Calculated properties

Q: What does BEEF-vdW give for Ba₃Ni₂O₅ (space group No. 65) (fixed Sr₃Ni₂O₅ cell)?
A: The DOS near EF (about ±0.2 eV) is 0.626 states/eV per atom, the spin polarization around the Fermi energy is -23.12 % and the largest local spin magnetic moment μ_spin is 0.152 μB.

Q: What does HSE06 give for Pd₄Cu₅ (space group No. 71)?
A: The DOS near EF (about ±0.2 eV) is 0.239 states/eV per atom.

Task: estimate the r²SCAN result for MgIr₂Ga₂ (space group No. 127).
Answer: DOS near EF (about ±0.2 eV) 0.236 states/eV per atom

Task: estimate the optB88-vdW result for MnPd₃Co₃Pt (space group No. 99).
Answer: DOS near EF (about ±0.2 eV) 0.979 states/eV per atom, spin polarization around the Fermi energy -48.47 % and largest local spin magnetic moment μ_spin 3.451 μB

Q: What does rMS-RPBEl give for Y₄Hf₃ (space group No. 139) (remark: doubtful: the average over energy may be far from the value at the Fermi level itself, and can even change the other way)?
A: The DOS near EF (about ±0.2 eV) is 1.558 states/eV per atom.

Task: estimate the BLYP result for SrMgAg₂In₂ (space group No. 164) (under biaxial strain of +1% in the (0001) plane, other dimensions fixed).
Answer: DOS near EF (about ±0.2 eV) 0.434 states/eV per atom

Task: estimate the HSE06 result for TaPt₂S₂Se₄ (space group No. 156).
Answer: DOS near EF (about ±0.2 eV) 0.188 states/eV per atom

Task: estimate the WC result for TaIr3Al2 (space group P4/mmm).
Answer: DOS near EF (about ±0.2 eV) 0.272 states/eV per atom

Task: estimate the PBEsol result for Ni₄CoAl₅ (space group No. 123) (remark: doubtful).
Answer: DOS near EF (about ±0.2 eV) 0.464 states/eV per atom

Task: estimate the revTPSS result for YZr₄TiGe₄ (space group No. 83).
Answer: DOS near EF (about ±0.2 eV) 0.938 states/eV per atom

Task: estimate the r²SCAN result for BaLa2Pt (space group R-3m).
Answer: DOS near EF (about ±0.2 eV) 1.433 states/eV per atom and Fermi velocity averaged over the Fermi surface 1.986 10⁵ m/s

Task: estimate the TM result for NaCu₂LaAs₂ (space group No. 164).
Answer: DOS near EF (about ±0.2 eV) 0.121 states/eV per atom